LDA gives Sn4Ge4Se7S5 (P1) (remark: doubtful: it includes the strain energy of another functional's geometry) a formation energy of -0.4 eV/atom.